Simulation summary

At the mBJ level, AlNbO4 (aluminum niobate) (P2/c) (remark: doubtful) shows a hole effective mass (harmonic mean over directions) of 1.758 m0.